DFT results

LaFeRu (Imma) by r2SCAN => occupation n_5d per La atom 2.5, normalized first moment of the occupied La 5d projected density of states about EF -2.25 eV, occupation n_4f per La atom 0.2, normalized first moment of the occupied La 4f projected density of states about EF -1.51 eV, occupation n_3d per Fe atom 6.5, normalized first moment of the occupied Fe 3d projected density of states about EF -2.89 eV
La2Rh4Sn3Ge (P-4m2) by r2SCAN => occupation n_4p per Ge atom 2.7, normalized first moment of the occupied Ge 4p projected density of states about EF -3.06 eV
Cu2CrTi3S8 (R-3m) by r2SCAN => occupation n_3p per S atom 4.7, normalized first moment of the occupied S 3p projected density of states about EF -4.09 eV
C12H12Dy2N2O16 (P-1) by r²SCAN+rVV10 => occupation n_2p per C atom 2.2, DOS-weighted average of E − E_VBM over occupied C 2p states -5.59 eV, occupation n_2p per O atom 4.7, DOS-weighted average of E − E_VBM over occupied O 2p states -3.25 eV
Nb2Ir2GaBi (I-42d) by r2SCAN => occupation n_4d per Nb atom 4.1, DOS-weighted average of E − E_VBM over occupied Nb 4d states -2.22 eV, occupation n_5d per Ir atom 7.9, DOS-weighted average of E − E_VBM over occupied Ir 5d states -3.03 eV, occupation n_4s per Ga atom 1.2, DOS-weighted average of E − E_VBM over occupied Ga 4s states -6.50 eV
LaAu2Zn4 (Cmmm) by r2SCAN => occupation n_3d per Zn atom 10, normalized first moment of the occupied Zn 3d projected density of states about EF -7.65 eV
KBiHgF6 (P-31c) by r2SCAN => occupation n_5d per Hg atom 9.9, DOS-weighted average of E − E_VBM over occupied Hg 5d states -4.07 eV, occupation n_2p per F atom 5.7, DOS-weighted average of E − E_VBM over occupied F 2p states -2.54 eV
TbZnSn (P63/mmc) by r2SCAN => occupation n_5p per Sn atom 3.5, normalized first moment of the occupied Sn 5p projected density of states about EF -2.66 eV
FrNi(CO3)2 (R-3) by r²SCAN+U => occupation n_3d per Ni atom 8.1, normalized first moment of the occupied Ni 3d projected density of states about EF -2.89 eV, occupation n_2p per C atom 1.4, normalized first moment of the occupied C 2p projected density of states about EF -6.43 eV, occupation n_2p per O atom 4.8, normalized first moment of the occupied O 2p projected density of states about EF -3.59 eV
YHfB4 (P6/mmm) by r2SCAN => occupation n_4d per Y atom 2.1, normalized first moment of the occupied Y 4d projected density of states about EF -2.64 eV, occupation n_5d per Hf atom 2.9, normalized first moment of the occupied Hf 5d projected density of states about EF -3.56 eV, occupation n_2p per B atom 2.5, normalized first moment of the occupied B 2p projected density of states about EF -3.80 eV
Cs3Sc2CrSe6 (C2/m) by r²SCAN+rVV10 => occupation n_5p per Cs atom 5.9, DOS-weighted average of E − E_VBM over occupied Cs 5p states -8.99 eV, occupation n_3d per Sc atom 1.6, occupation n_3d per Cr atom 4.6, DOS-weighted average of E − E_VBM over occupied Cr 3d states -1.85 eV, occupation n_4p per Se atom 4.9
Ho2NiSn6 (Cmmm) by r2SCAN => occupation n_5d per Ho atom 2.3, normalized first moment of the occupied Ho 5d projected density of states about EF -2.31 eV, occupation n_3d per Ni atom 8.9, normalized first moment of the occupied Ni 3d projected density of states about EF -2.11 eV, occupation n_5s per Sn atom 1.4, normalized first moment of the occupied Sn 5s projected density of states about EF -7.43 eV
Rb2Np3RuO12 (P-1) by r²SCAN+U => occupation n_4p per Rb atom 6.0, DOS-weighted average of E − E_VBM over occupied Rb 4p states -10.96 eV, occupation n_6d per Np atom 1.6, DOS-weighted average of E − E_VBM over occupied Np 6d states -4.76 eV, occupation n_5f per Np atom 3.6, DOS-weighted average of E − E_VBM over occupied Np 5f states -2.85 eV
Ni2PdAl3 (P4/mmm) by r2SCAN => occupation n_3d per Ni atom 9.0, normalized first moment of the occupied Ni 3d projected density of states about EF -2.36 eV, occupation n_4d per Pd atom 9.4, normalized first moment of the occupied Pd 4d projected density of states about EF -4.19 eV, occupation n_3p per Al atom 2.3, normalized first moment of the occupied Al 3p projected density of states about EF -4.50 eV
BaV(PO4)2 (C2/m) by r²SCAN+U => occupation n_2p per O atom 5.0, DOS-weighted average of E − E_VBM over occupied O 2p states -3.51 eV
Co2ZnC (R3m) by r2SCAN => occupation n_3d per Co atom 7.8, normalized first moment of the occupied Co 3d projected density of states about EF -1.92 eV, occupation n_3d per Zn atom 10, normalized first moment of the occupied Zn 3d projected density of states about EF -7.29 eV, occupation n_2p per C atom 3.4, normalized first moment of the occupied C 2p projected density of states about EF -5.73 eV